SrCa3Pt (space group Cmmm) by r2SCAN -> formation energy per atom -0.49 eV atom⁻¹